Calculated properties

1. 4H-SiC, Ti–O complex (Ti$_\text{Si}$–O$_\text{i}$), 4H polytype, charge +1, spin 1/2, on the quasi-cubic site of Si, about Cs symmetry, nucleus: Ti with 1 O at 1.93 Å and 5 C at 1.97 to 2.83 Å, part of the defect, 2.35 Å from the atom with the most spin: PBEsol on HSE06 geometries N↑ − N↓ in the atom's Voronoi cell 0.138 electrons
2. short-circuited W(110)/Pca2_1-HfO$_2$(001)/W(110) heterostructure, 8 cation planes thick, bcc W strained to fit the film, abrupt single-domain model, polarization counted from cubic fluorite, with 1/2 O added and 1/2 H added for each outermost cation at its top interface, at the bottom electrode: RPBE on r²SCAN+rVV10 geometries (remark: the same calculation in r2SCAN+rVV10 missed its lab check; includes any change in the interface's bonding) electron barrier change ΔΦ$_n$ upon polarization switching (away from the electrode minus toward it) -0.52 eV
3. bare Rh(111), O atom (bonded to C; one of 3 alike) of intact adsorbed Co(CO)3(NO), coverage 1.01 per nm²: RPBE ΔSCF on r²SCAN+rVV10 geometries (remark: not checked against measurements; at best metastable, as a reacted form is lower) O 1s BE shift (after adding the work function of the surface without adsorbates, reference: O attached to C in Co(CO)$_3$(NO) vapor) -3.64 eV
4. hydrogen-terminated germanium (111) with one Ge-H bond per top-layer atom, etch step (*Ge)GeHCl2 → *GeH + GeCl2(g) (GeCl2 leaving), 1.25 nm² supercell: HSE06-D3(BJ)//r²SCAN+rVV10 (remark: r2SCAN+rVV10 missed its lab check on desorption) net energy change of the reaction ending in isolated products 1.33 eV
5. gaseous RuH(PF3), name: hydrido(trifluorophosphine)ruthenium: binary-encounter-Bethe (BEB) theory on G0W0 levels//ωB97X-D3(BJ) (remark: not checked against measurements) total ionization cross section at an incident electron energy of 8 eV 0.00340 Å², total ionization cross section at an incident electron energy of 10 eV 0.565 Å², total ionization cross section at an incident electron energy of 12 eV 1.46 Å², total ionization cross section at an incident electron energy of 15 eV 2.94 Å², total ionization cross section at an incident electron energy of 20 eV 5.46 Å², total ionization cross section at an incident electron energy of 30 eV 9.30 Å²
6. alpha-Al$_2$O$_3$, Hf–vacancy complex (Hf$_\text{Al}$–v$_\text{Al}$), lowest formation energy configuration for each q: r2SCAN (remark: not checked against measurements) relaxation volume of the defect with charge -1, electron chemical potential at the VBM 12.4 Å3, relaxation volume ΔV$_{rel}$ of the -1 charge state, Fermi energy at the conduction band edge 4.5 Å3
7. Al$_{0.25}$Ga$_{0.75}$N with SiO$_2$ films on its polar faces, N atom (bonded to 1 Si at 1.80 Å and 3 Ga at 2.00 to 2.02 Å; 3.3 Å from the defect's centre; 0.5 Å into the Al0.25Ga0.75N from the interface at the N face (000-1) of Al0.25Ga0.75N) at an N dangling bond (backed by two Al and one Ga) with O in place of the N (charge 0; 1.0 Å into the Al0.25Ga0.75N from the interface at the N face (000-1) of Al0.25Ga0.75N) in a stack: HSE06 ΔSCF (remark: atoms' shifts narrowly missed their lab check; one small model of the interface) XPS binding-energy shift of N 1s from the same atom's defect-free value 0.13 eV
8. amorphous ternary oxide containing gallium and zinc in a mole ratio of 2 to 1, O atom (bonded to 3 Ga; 2.66 Å from the defect) at an O vacancy holding one H (charge +1; as H on metal; the missing O was bonded to 2 Ga and 1 Zn; nearest metals Ga at 2.1 Å, Zn at 2.4 Å, Ga at 2.5 Å, Ga at 2.6 Å and Zn at 3.2 Å): r2SCAN (remark: such values missed their lab check; a learned potential made the glass) ¹⁷O C_Q 6.21 MHz, EFG tensor asymmetry 0.39